trigonal AlSbO3 (space group #162); r²SCAN+rVV10; magnetization M 0.00 Bohr magnetons per atom
rhombohedral Li5B2 (space group #166); r²SCAN+rVV10; V/N 15.3 Å³/atom